First-principles data

With WC, we obtain for AgGaAsBr (space group Cc, no. 9) (remark: doubtful: it includes the strain energy of another functional's geometry) an energy of formation of -0.22 eV/atom. Calculations on Na2Li2B2O5 (space group P1, no. 1) with DFT (LDA) (remark: doubtful: it includes the strain energy of another functional's geometry) yield an energy of formation of -2.48 eV/atom.